First-principles data

Within DFT-r2SCAN, tetragonal lithium rhodium silicide (LiRh₂Si₂) [P4/mbm] (remark: metallic, and in good metals electrons carry most of the heat) is found to have a κe (Wiedemann–Franz, 300 K) of 29 W/mK, a Pugh's ductility index (B/G) of 2.36, a vl of 6.49 km s⁻¹, a vt of 3.38 km s⁻¹, a mean acoustic wave velocity of 3.78 km s⁻¹, a Debye temperature of 474 K and a minimum lattice contribution to the thermal conductivity of 1.3 W/mK. Within DFT-r2SCAN, tetragonal MgPtCu₂ intermetallic [P4/mmm] is found to have a bulk modulus B of 147 GPa. Within r2SCAN+rVV10, CsPuGeTe3 [P21/m] is found to have a density-of-states mass of conduction electrons of 1.6 m₀, an effective conduction band density of states (300 K) of 5e+19 cm⁻³, a ΔE to next CB (same spin) of 0.00 eV, an energy distance to the bottom of the conduction band of opposite spin of 0.00 eV, a hole effective mass mh* of 2.2 m₀ and a mdh* of 3.2 m₀. monoclinic Ag₅Ga₂Al₂ intermetallic [C2/m] was studied in DFT-r2SCAN, where its shortest Ag–Ga bond length equals 2.69 Å and its shortest Ag–Al bond length equals 2.72 Å.